DFT results

| Compound | Symmetry | Theory | Average plasma frequency [eV] |
|---|---|---|---|
| CaGa | No. 63 | r2SCAN, from the Fermi surface | 4.17 |
| Y₅C₂I₈ | No. 12 | r2SCAN+rVV10, from the Fermi surface | 1.43 |
| Ba₃InN | No. 12 | r2SCAN, from the Fermi surface | 1.44 |
| tetragonal W₅Si₃ | - | r2SCAN, from the Fermi surface | 3.63 |
| TiCo₂Ni | No. 123 | r2SCAN, from the Fermi surface | 3.98 |
| VRe2 | P-3m1 | r2SCAN, from the Fermi surface | 7.66 |
| YCCl | No. 12 | r2SCAN+rVV10, from the Fermi surface | 3.95 |
| Sc₄RuCd₅ | No. 83 | r2SCAN, from the Fermi surface | 3.58 |
| ScIrAs | No. 62 | r2SCAN, from the Fermi surface | 2.74 |
| 1T-RhTe₂ | - | r2SCAN+rVV10, from the Fermi surface | 5.33 |
| Fe₃GaH | No. 221 | r2SCAN, from the Fermi surface | 5.47 |
| LuPbBi | P4/nmm | r2SCAN+rVV10, from the Fermi surface | 5.05 |